LiNdSeS (R3m) | r²SCAN | volume 24 Å³ per atom
antifluorite dicalcium silicide | r²SCAN | volume 31 Å³ per atom